Computed values

Within r2SCAN ΔSCF on r2SCAN+rVV10 geometries, a Cl atom (bonded to W) of intact adsorbed WOCl4 on bare NiSi(010), in the setting Pnma, whose b is the shortest axis (coverage 0.89 per nm²) (remark: not checked against measurements; the thin slab distorts; the surface is metastable, as it has a lower form; at best metastable, as a reacted form is lower; a charge-transfer final state, so the main line may lie higher) is found to have a Cl 2p3/2 core-electron binding energy shift (ΔCEBE) relative to Cl bound to W in an isolated WOCl4 molecule once the adsorbate-free substrate's work function is added of -3.39 eV and an electronic relaxation part of the work-function-corrected chlorine 2p3/2 XPS shift vs. Cl attached to W in WOCl4 vapour (Φ of the adsorbate-free surface added) of -2.02 eV.
AlN (wurtzite), Sc content 8.33% of cation sites ((0001) thin film under -3% biaxial strain, one quasirandom Al44Sc4N48 supercell) was studied in PBEsol (remark: the same calculation in r2SCAN+rVV10 missed its lab check), where its electromechanical coupling coefficient k_t² equals 3.8 %.
The reaction [C6H6N]* + Ru(PhEt)(Et-chd) → [C6H6N]Ru(PhEt)* + Et-chd (Ru(PhEt)(Et-chd) = (1-ethyl-1,4-cyclohexadiene)(ethylbenzene)ruthenium) at a full inhibitor layer of aniline (bound by aniline → C6H6N* + ½ H2; 4.5 per nm²), less one molecule per cell, on bare TiN(100) (1.78 nm² cell) was studied in r2SCAN+rVV10 (remark: not checked against measurements; from a constrained structure, not a true saddle), where its TS energy relative to separated reactants equals 1.48 eV.
initially bare Ir(111), after adsorbing 15.7 H per nm² (0.76 nm² cell) was studied in r2SCAN+rVV10 (remark: from a provisional projection), where its pre-modification mean ICOHP of the Ir-Ir back bonds that survive, at surface Ir that becomes bonded to 2 added H equals -1.53 eV and its ⟨ICOHP⟩ of intact Ir–Ir backbonds, after modification, surface Ir with 2 added H equals -1.37 eV.
Within transition-state theory with Eckart tunneling on ωB97M-V//ωB97X-D3(BJ), the bimolecular gas-phase exchange Si(CH3)4 + Si2H6 → SiH(CH3)3 + CH3SiH2SiH3 (remark: not checked against measurements) is found to have a log10 of the per-collision reaction probability at 100 °C in the high-pressure limit of -46.2, a log10 of the per-collision reaction probability at 200 °C in the high-pressure limit of -37.6, a log10 of the per-collision reaction probability at 300 °C in the high-pressure limit of -31.9 and a log10 of the per-collision reaction probability at 400 °C in the high-pressure limit of -27.9.
An In atom (bonded to 5 O; to 6 O without the defect; 3.43 Å from the defect) at interstitial H (charge -1; as H on metal; nearest metals In at 1.9 Å, In at 2.0 Å, In at 2.8 Å, In at 3.1 Å and In at 3.4 Å) in amorphous In-Ga-Zn-O (In:Ga:Zn = 2:2:1) was studied in r2SCAN (remark: not checked against measurements; a learned potential made the glass; usually not the lowest form at this charge; without the cell's charged background, about 0.2 eV higher per unit of positive charge; with the core hole its sign may differ), where its In 1s BE shift (initial state only) vs. mean In BE of the defect-free film equals 0.23 eV and its In 1s binding energy shift in the initial-state approximation, relative to the same atom without the defect equals 0.00 eV.
Within RPBE, a V_{W} center in tungsten (Im-3m, No. 229) (remark: the same calculation in PBEsol missed its lab check) is found to have a relaxation volume ΔV_rel of -5.8 Å3, a formation energy sensitivity to equibiaxial tensile strain in the (110) plane, ∂E_form/∂ε of 125 meV/% and a strain derivative of the defect formation energy under uniaxial tension along [100] of 48 meV/%.
gaseous WF(NH2) (name: amidofluorotungsten) was studied in PBE0-D3(BJ)//ωB97X-D3(BJ) (remark: not checked against measurements), where its first VDE of the corresponding monoanion equals 0.99 eV.
Within scalar-relativistic r2SCAN, an isolated system of one neutral beryllium atom and one neutral tin atom (spin-polarized (unrestricted), lowest state found) is found to have an expectation value of the S² operator with the atoms 1.5 Å apart of 2.04, an expectation value of the S² operator with the atoms 1.6 Å apart of 2.04, an expectation value of the S² operator with the atoms 1.8 Å apart of 2.06, an expectation value of the S² operator with the atoms 2 Å apart of 2.08 and an expectation value of the S² operator with the atoms 2.2 Å apart of 2.12.
The H_{i}–N_{O} pair in monoclinic zirconia (charge +1, spin 1/2, on the O site with 3 Zr at a mean 2.09 Å, about C1 symmetry, nucleus: O with 3 Zr at 2.05 to 2.20 Å, 2.64 Å from the atom with the most spin) was studied in DD-PBE0 on HSE06 geometries (remark: this charge is never the stable one; the sign means little, as η is near 1), where its eQV_zz/h at the ¹⁷O nucleus equals -1.35 MHz.
The V_{Al}–Cl_{O} pair in corundum (alumina) (charge +1, spin 1/2, about C1 symmetry, nucleus: Al with 6 O at 1.80 to 1.98 Å, 1.92 Å from the atom with the most spin) was studied in HSE06 (remark: the ground state is unsure), where its site spin magnetisation (Voronoi-cell integration) equals -0.004 electrons, its s-projected spin magnetization within the atom's PAW sphere equals -0.002 electrons and its p-orbital spin population in the atom's PAW sphere equals -0.003 electrons.
Within r2SCAN+rVV10, a free-standing (10-10) film of 8 cation layers cut from wurtzite (P63mc) GaN (bare) (remark: not checked against measurements) is found to have a ratio of mid-film to bulk polar displacement along the bulk polar direction of 100 %, an abs. IP polar displacement, cations vs. anions, film center of 0.643 Å and an out-of-plane polar displacement of cations relative to anions at the film centre (magnitude) of 0.000 Å.